| crystal | space group | system | method | length of the shortest B–O bond at the defect center [angstrom] |
|---|---|---|---|---|
| wurtzite BeO | P6_3mc, #186 | Be vacancy next to a B-for-Be substitution, charge -1, Cs symmetry | PBEsol at r²SCAN's lattice | 1.421 |